DFT results

crystal  symmetry  system  theory  remark  result
H-terminated Si(100)-(2×1) (initially one H per dimer atom) with 3.4 H atoms per nm² replaced by F  -  recoil ejection of F from the surface, single trajectory, topmost F bonded to 1 surface Si atom and given 6.824 eV of kinetic energy along the outward normal, 1.18 nm² supercell, T = 0 K  r2SCAN molecular dynamics  -  magnetic moment from the spin density inside the F's atomic spheres at a simulation time of 6.76 fs 0.00 μB; magnetic moment from the spin density inside the F's atomic spheres at a simulation time of 14.86 fs 0.00 μB; magnetic moment from the spin density inside the F's atomic spheres at a simulation time of 23.86 fs 0.00 μB; magnetic moment from the spin density inside the F's atomic spheres at a simulation time of 35.86 fs 0.46 μB; magnetic moment from the spin density inside the F's atomic spheres at a simulation time of 50.86 fs 0.53 μB; magnetic moment from the spin density inside the F's atomic spheres at a simulation time of 67.36 fs 0.56 μB
dissociation of adsorbed Ta(CH$_{3}$O)$_{5}$ into adsorbed Ta(CH$_{3}$O)$_{4}$ and CH$_{3}$O on the Si-terminated TaSi$_{2}$(10$\bar{1}$2) surface  -  -  optB88-vdW//rev-vdW-DF2  the same calculation in rev-vdW-DF2 missed its lab check; the top lies below the separated reactants or products  barrier height from the adsorbed reactant to the transition state -0.02 eV; TS energy vs. gas-phase reactant -1.80 eV
gas-phase abstraction Co(tmeda)Cl2 + CH3 → Co(tmeda)Cl + CH3Cl  -  tmeda: tetramethylethylenediamine  transition-state theory with Eckart tunneling on ωB97M-V//ωB97X-D3(BJ)  not checked against measurements  base-10 logarithm of the high-pressure-limit probability of reaction per collision at 100 °C -18.3; base-10 logarithm of the high-pressure-limit probability of reaction per collision at 200 °C -15.5; base-10 logarithm of the high-pressure-limit probability of reaction per collision at 300 °C -13.7; base-10 logarithm of the high-pressure-limit probability of reaction per collision at 400 °C -12.4
electron-impact fragmentation of Ir(CO)(PH$_{3}$) gas into the anion Ir(PH$_{3}$)⁻ and the cation CO⁺  -  -  r2SCAN-D4//ωB97X-D3(BJ)  not checked against measurements; a ground state's spin is unsure  E$_{th}$ (thermochemical, 0 K) 15.74 eV
amorphous InGaZnO4 of low density (4.75 g/cm³)  -  O atom (bonded to 1 Ga and 2 Zn; 3.33 Å from the defect) at interstitial H (charge +1; as a hydroxyl; nearest metals Ga at 2.4 Å, Zn at 2.5 Å, Zn at 2.7 Å, Zn at 2.7 Å and Zn at 3.2 Å)  LAK on r2SCAN geometries  such values missed their lab check; a learned potential made the glass  nuclear quadrupole coupling constant C_Q of ¹⁷O 5.04 MHz
cubic calcium difluoride  Fm$\bar{3}$m  interstitial Ti atom  G0W0@r2SCAN + r2SCAN relaxation energies  a lower state may be missing; the guest may have taken a host atom's site; less sure for a partly filled d or f shell; an unsure finite-size correction; the host's gap may be too narrow; not converged with the cell's size; not checked against measurements  (3+/4+) CTL above the VBM 3.84 eV
amorphous mixed oxide of indium, gallium and zinc in the atomic proportions 2:1:2  -  Zn atom (neighbours O at 1.93, 1.99 and 2.17 Å; H at 1.60 Å; nearest metal Ga at 2.82 Å; 1.6 Å from the defect) at an O vacancy holding one H (charge -1; as H on metal; the missing O was bonded to 2 In, 1 Ga and 1 Zn; nearest metals Zn at 1.9 Å, In at 2.0 Å, In at 2.5 Å, Ga at 2.6 Å and Zn at 3.2 Å)  HSE06 on r2SCAN geometries  such values missed their lab check; a learned potential made the glass; metals trap two of the electrons, and in HSE06 such forms are almost never as stable as charge +1  zinc-67 quadrupolar coupling C_Q 31.7 MHz; η (EFG) 0.59
the reaction AlHBr* → AlH* + Br* on W(110)  -  -  harmonic transition-state theory on RPBE//rev-vdW-DF2  -  log10 of the rate constant of the forward reaction in s⁻¹ at 200 °C 5.8; log10 of the rate constant of the forward reaction in s⁻¹ at 300 °C 6.9; log10 of the rate constant of the forward reaction in s⁻¹ at 400 °C 7.7; log10 of the reverse rate constant in s⁻¹ at 300 °C, per site at unit coverages 9.1
gaseous RuCp(allyl)(CO)⁺  -  doublet, cation of: (allyl)(carbonyl)(cyclopentadienyl)ruthenium  ωB97X-D3(BJ)  -  q$_{Hirshfeld}$(Ru) 0.46 e; net Hirshfeld charge on the C₅H₅ ligand 0.29 e; stockholder (Hirshfeld) charge of the coordinated allyl 0.17 e; carbonyl ligand Hirshfeld charge q(CO) 0.08 e; Hirshfeld spin on Ru 0.70; Hirshfeld ρ$_{spin}$(Cp) 0.13
CF$_{2}$ adsorbed on Si$_{0.5}$Ge$_{0.5}$(100) with OH on the Si and H on the Ge of each dimer, on alternate sides of the row  -  molecular adsorbate, areal density 0.82 nm⁻²  r2SCAN+rVV10  one random arrangement of the alloy; at best metastable, as a reacted form is lower in r2SCAN+rVV10  deformation energy of the substrate 0.80 eV; adsorbate preparation energy 0.13 eV; interaction term of the adsorption energy, with adsorbate and surface in their deformed geometries -1.49 eV; non-local van der Waals contribution to the adsorption energy -0.15 eV; ΔE$_{ZPE}$ on adsorption 0.07 eV; maximum adsorbate vibrational wavenumber (harmonic approximation) 1088 cm-1
α-cristobalite SiO2(101) with 4.9 F per nm²  -  ligand transfer F* + SiHCl(CH3)2 → Cl* + SiHF(CH3)2, which hands Cl to a top Si atom (originally bonded to 3 O and 1 F), 1.63 nm² cell  ωB97M-V//r2SCAN+rVV10 with a CCSD(T) cluster correction  not checked against measurements  E$_{ads}$ before reaction (negative = bound) -0.42 eV; reaction energy from the separated reactants to the separated products 0.15 eV; ΔE from separated reactants to adsorbed products, prior to desorption -0.14 eV; E$_{des}$ of the gaseous product 0.29 eV
(111)-oriented CoSi$_{2}$ with a bare surface ending in the atomic planes Si, Co, Si  -  surface Si atom (bonded to 3 Co and 2 Si, and to N of the adsorbate; level with the adsorbate-free surface's top heavy atom; one of 2 alike) beside intact adsorbed SiH2(NMe2)2, surface concentration Γ = 0.91 nm⁻²  RPBE ΔSCF on r2SCAN+rVV10 geometries  its lab check passed, but had no case like this; partly dissociated, with a bond stretched by over 18%  BE(Si 2p3/2) relative to the Fermi edge with single-line experimental calibration 99.55 eV; Si 2p3/2 relative binding energy (substrate line set to zero) 0.06 eV
gas-phase dissociation PtMe3⁺ → PtMe2 + CH3⁺  -  -  ωB97M-V//ωB97X-D3(BJ)  not checked against measurements  D(0 K) 4.46 eV
reaction Ti(N(CH3)2)2(NH3)* → Ti(N(CH3)2)2(NH2)* + H* on N/Ti-terminated TiN(100)  -  -  rev-vdW-DF2  this method puts whole depositions too far uphill  reaction energy for separately adsorbed reactants and products -0.28 eV
GaAs (F-43m) with Ge replacing 3.12% of the Ga atoms (6.9×10²⁰ cm⁻³)  -  neutral dopant in a -43m configuration, repeated periodically, cell clamped at the dopant-free r2SCAN lattice  r2SCAN  not checked against measurements  mean radius R$_{1}$ of the first coordination shell of Ge 2.490 Å; displacement of the Ge atom from its ideal lattice site 0.00 Å; average nearest-neighbor distance of the replaced atom in the undoped crystal 2.454 Å
layer of atomic N on the Ir(111) surface  -  5.2 at./nm² of N  r2SCAN+rVV10 on rescaled rev-vdW-DF2 geometries  the same calculation in rev-vdW-DF2 missed its lab check on pure metals; metastable, as a structure with two adatoms bonded lies lower  mean adsorption energy per N atom (N taken from gaseous NH3 minus 3/2 H2, negative if exothermic) 0.87 eV
gas-phase reaction BCl2(NMe2) → BCl2 + NMe2  -  -  a collision-limit estimate on ωB97M-V//PBE0-D3(BJ)  not checked against measurements  common logarithm of an upper bound on the high-pressure-limit rate constant in s⁻¹ at 200 °C -38.3; common logarithm of an upper bound on the high-pressure-limit rate constant in s⁻¹ at 300 °C -28.2; common logarithm of an upper bound on the high-pressure-limit rate constant in s⁻¹ at 400 °C -21.1
gas-phase reaction AgEt → AgH + C2H4  -  -  transition-state theory on r2SCAN-D4//PBE0-D3(BJ)  not checked against measurements  log10 of the high-pressure-limit rate constant in s⁻¹ at 200 °C -12.3; log10 of the high-pressure-limit rate constant in s⁻¹ at 300 °C -7.8; log10 of the high-pressure-limit rate constant in s⁻¹ at 400 °C -4.7
amorphous In-Ga-Zn oxide (In:Ga:Zn = 1:1:4)  -  O atom (neighbours In at 2.05 Å (which has 4 O), In at 2.25 Å (6 O), In at 2.27 Å (6 O), Zn at 2.28 Å (4 O); 1.96 Å from the defect) at an O vacancy (charge +2; the missing O was bonded to 1 In and 3 Zn; nearest metals Zn at 1.9 Å, Zn at 2.1 Å, In at 2.2 Å, Zn at 2.5 Å and Zn at 3.6 Å)  LAK ΔSCF on r2SCAN geometries  not checked against measurements; a learned potential made the glass; without the cell's charged background, about 0.2 eV higher per unit of positive charge  ΔE$_{B}$(O 1s) with respect to the pristine-film O average 0.42 eV
uncovered TiN(100) compared with amorphous SiO$_{2}$ having an OH density of 4.1 nm⁻²  -  initial uptake of MoOCl4 after the inhibitor bis(dimethylamino)dimethylsilane (100 Pa; a full layer wherever it stays), precursor pressure of 10 Pa  transition-state theory on r2SCAN+rVV10 (no better than guessing on published processes)  this method missed its lab check on sticking probabilities; first steps on ideal surfaces, not a film's selectivity; one patch of a glass that a learned potential made; the slab has a lower form; this approach missed its lab check on selectivity  log10 of the uptake rate ratio, TiN(100) versus SiO$_{2}$, 250 °C 7.6
bond scission of adsorbed CH$_{2}$OH that gives CHOH* and H* on ruthenium (10$\bar{1}$1)  -  -  harmonic transition-state theory on RPBE//rev-vdW-DF2  -  log10 of the rate constant of the forward reaction in s⁻¹ at 200 °C 10.4; log10 of the rate constant of the forward reaction in s⁻¹ at 300 °C 10.9; log10 of the rate constant of the forward reaction in s⁻¹ at 400 °C 11.2; log10 of the reverse rate constant in s⁻¹ at 300 °C, per site at unit coverages 7.3
(NH$_{2}$ + H)/AlN(10$\bar{1}$0) at full coverage (one NH$_{2}$ atop each surface Al, one H atop each surface N)  -  gain peak (mostly the antisymmetric deformation of CH3 bonded to N; the lower in wavenumber of 2 such) in the infrared difference spectrum (after less before, reacting groups only, field normal to the surface, 20 cm-1 line width) of the step N-H* + Hf(NMe2)4 → N-Hf(NMe2)3* + HNMe2, cell area 0.9 nm²  r2SCAN+rVV10  noisy force constants; the product may have lower forms  harmonic frequency ω 1463 cm-1
the gas-phase reaction Al(C2H5)F2 → AlHF2 + C2H4  -  -  ωB97M(2)//PBE0-D3(BJ)  the same calculation in ωB97M-V missed its lab check on main-group barriers  ΔH‡ at 298 K for one step 171.3 kJ mol⁻¹
bare A face of GaAs(111) reconstructed with 2×2 periodicity  -  reaction CBr4(g) → CBr3* + Br* (dissociative adsorption; CBr3 goes to the As atom and Br to the Ga atom) at two bonded surface atoms (bare Ga and bare As), 1.66 nm² surface cell  transition-state theory on rev-vdW-DF2//r2SCAN+rVV10  r2SCAN+rVV10 missed its lab check on barriers  lg(r/s⁻¹) per free surface site, gas → TS, 1 Torr, 400 °C 3.5; lg(r/s⁻¹) per free surface site, gas → TS, 1 Torr, 550 °C 3.2; lg(r/s⁻¹) per free surface site, gas → TS, 1 Torr, 700 °C 3.1; log10[k(400 °C)/s⁻¹], starting from the adsorbed state 11.5; log10[k(550 °C)/s⁻¹], starting from the adsorbed state 11.8; log10[k(700 °C)/s⁻¹], starting from the adsorbed state 12.0